Formula & Case & Functional & Remark & Result \\
\hline
N vacancy near the interface of a Si$_3$N$_4$ layer on the polar faces of Al$_{0.25}$Ga$_{0.75}$N & 5.9 Å into the Al0.25Ga0.75N from interface 2, the N face, (000-1), of Al0.25Ga0.75N against Si3N4, total charge +1, reaction: the N vacancy + H2 → 2 H on its cations & HSE06 & one path at one site in one model; the start is hardly a minimum; not checked against measurements & forward reaction barrier 0.01 eV; ΔE$_{rxn}$ -2.16 eV \\
amorphous In-Ga-Zn oxide (In:Ga:Zn = 2:1:2) & O atom (neighbours In at 2.06 Å (which has 6 O), In at 2.08 Å (5 O), Zn at 2.09 Å (5 O), Zn at 2.20 Å (5 O)), defect-free, quenched sample 5, 1 eV broadening, energy scale calibrated to ZnO's measured peak & r2SCAN with a full core hole & such values missed their lab check; a learned potential made the glass & O K-edge absorption onset at a cross section of 0.25 Mb 531.39 eV; O K-edge absorption centroid position in the 528–548 eV window 538.49 eV; O K-edge XAS peak position (1st of 3 peaks) 534.7 eV; O K-edge absorption peak energy (2nd of 3 peaks) 537.9 eV; photon energy at the 3rd of 3 O K-edge absorption maxima 540.6 eV \\
normal spinel Al$_2$MgO$_4$ & $\mathrm{Si_{Mg}}$ center & DD-RSH-CAM & - & d$_{NN}$(Si–O) at q = +2 1.65 Å; displacement of Si from the lattice site in charge state +2 0.01 Å; d$_{NN}$(Si–O) at q = 0 1.75 Å; displacement of Si from the lattice site in charge state 0 0.93 Å \\
α-quartz O$_2$Si & $\mathrm{Li_{i}}$-$\mathrm{Al_{Si}}$ pair, charge -1, spin 1/2, about C1 symmetry, nucleus: Al with 4 O at 1.70 to 1.76 Å and 1 Li at 2.56 Å, part of the defect, 5.06 Å from the atom with the most spin & r2SCAN on HSE06 geometries & this charge is never the stable one; the isotropic part lacks core polarization & ²⁷Al Fermi contact coupling A$_{iso}$ 0.34 MHz; ²⁷Al anisotropic hyperfine constant b (A∥ = a + 2b) 0.17 MHz \\